Calculated properties

Formula, System, Functional, Remark, Initial-state O 1s binding-energy shift (relative to its element's mean in the defect-free film) [eV], Initial-state O 1s binding-energy shift (relative to the same atom without the defect) [eV]
amorphous InGaZnO4 with a low mass density of 4.75 g cm⁻³, "O atom (neighbours Zn at 2.01 Å (which has 3 O), Ga at 2.03 Å (3 O), In at 2.16 Å (5 O), In at 2.40 Å (6 O); 2.63 Å from the defect) at an O vacancy holding one H (charge -1; as H on metal; the missing O was bonded to 2 Ga and 1 Zn; nearest metals Zn at 1.7 Å, Ga at 1.7 Å, Ga at 2.9 Å, Ga at 3.5 Å and In at 3.8 Å)", r²SCAN, "not checked against measurements; a learned potential made the glass; metals trap two of the electrons, and in HSE06 such forms are almost never as stable as charge +1; without the cell's charged background, about 0.2 eV higher per unit of positive charge; with the core hole its sign may differ", 0.11, 0.31